Calculated properties

r2SCAN shifted to the HSE06 gap gives tetragonal Cs₄Cd₃F₁₀ in I4/mmm a photon energy at which the direct absorption coefficient reaches 1 μm⁻¹ of 6.85 eV, a calculated optical absorption onset relative to E_g of 1.21 eV, a photon energy at which the direct absorption coefficient reaches 10 μm⁻¹ of 7.55 eV, an α_direct at λ = 589 nm of 0.00 per μm and an ideal solar cell efficiency η (thickness L = 0.5 μm, direct absorption) of 0.0 %. r2SCAN meta-GGA predicts that trigonal TiNbC in P3m1 has an imaginary dielectric function ε_2 (interband only) at 3 eV of 15 and an imaginary dielectric function ε_2 (interband only) at 5 eV of 11. r2SCAN meta-GGA predicts that rhombohedral KAg₂Be₂F₇ in R32 has a minimum Be–F interatomic distance of 1.53 angstrom, a minimum Ag–F interatomic distance of 2.47 angstrom and a minimum K–F interatomic distance of 2.62 angstrom. r2SCAN meta-GGA predicts that monoclinic Zr₂Co₂Zn₃ in C2/m has a magnitude of the Co quadrupole coupling constant of 28.6 MHz and a highest NQR transition frequency for Co of 6.13 MHz. r2SCAN meta-GGA gives rock-salt NaF in Fm3̄m an average Bader charge of Na of 0.89 e and an average Bader charge of F of -0.89 e. r2SCAN meta-GGA predicts that tetragonal MoFeIr₂ in I4/mmm has an on-site magnetic moment m_Mo of -0.33 Bohr magnetons, an on-site magnetic moment m_Fe of 2.96 Bohr magnetons and an on-site magnetic moment m_Ir of 0.09 Bohr magnetons. r2SCAN meta-GGA gives SrNiRhAs2 in I-4m2 an ω_p of 4.20 eV, an rms electron group velocity at E_F of 4.22 ×10⁵ m/s, a resistivity–mean free path product (ρλ) of 12.3 ×10⁻¹⁶ Ω m², a ħω_p,min of 3.03 eV, a plasma frequency along the direction where it is highest of 4.68 eV and a product of bulk resistivity and mean free path (ρ_0λ) along the optimal axis of 9.67 ×10⁻¹⁶ Ω m². r2SCAN meta-GGA predicts that orthorhombic MgZn₁₀In in Pmmm has a free-carrier plasma energy without interband screening of 7.32 eV, a minimum unscreened ħω_p over polarizations of 7.06 eV, a ħω of the lowest plasmon of 11.69 eV, a Q_LSP (−ε′/ε″) at 633 nm of 1.1, a percentage of solar radiation absorbed by an opaque slab of 16 % and a daylight transmittance of a 10 nm film of 12 %. r2SCAN meta-GGA gives monoclinic Li₂Cd₂TeO₆ in C2/m an atomic volume of 12.6 Å³/atom. HSE06 hybrid DFT predicts that orthorhombic Bi₂MgO₅ in Pbca has a calculated direct gap E_g^dir of 1.68 eV, a bandgap calculated with spin–orbit coupling (SOC) of 1.67 eV and a calculated lowest direct bandgap including spin-orbit interaction of 1.69 eV. r2SCAN meta-GGA predicts that Zr3Co2Ru in P4/mmm has a (ρλ)_max (worst transport axis) of 18.5 ×10⁻¹⁶ Ω m² and a degree of spin polarization of the current of 15 %. r2SCAN meta-GGA predicts that trigonal ZnGa₄Al₇ in P3̄m1 has a principal EFG component V_zz at the Zn site of -2.22 ×10²¹ V/m², an asymmetry parameter η of the Zn EFG tensor of 0.00, a magnitude of the Zn quadrupole coupling constant of 6.56 MHz and a highest NQR transition frequency for Zn of 1.97 MHz.